{"compound": "Ni3S2", "space_group": "R32, rhombohedral", "method": "HSE06", "formation enthalpy [eV per atom]": -0.4, "measured": "formation enthalpy = -202.9 kJ/mol, or -0.4206 eV/atom (298 K)"}